Calculations on Pt8PdRh4 (C2/m) with r²SCAN yield a Drude plasma frequency of 5.51 eV, a root-mean-square Fermi velocity of 3.67 ×10⁵ m/s, a ρ·λ of 7.00 ×10⁻¹⁶ Ω m², a minimum plasma energy ħω_p of 5.03 eV, a maximum plasma frequency of 5.78 eV and a ρλ along the most favorable axis of 6.38 ×10⁻¹⁶ Ω m².

Calculations on BaY4Au5 (P4/mmm) with r²SCAN yield an elastic shear modulus of 28.0 GPa, a modulus of elasticity in tension of 75.0 GPa, a Poisson ratio of 0.34, a crystal density of 10 g cm⁻³, a bulk modulus of elasticity of 78.4 GPa and a universal anisotropic index of 0.08.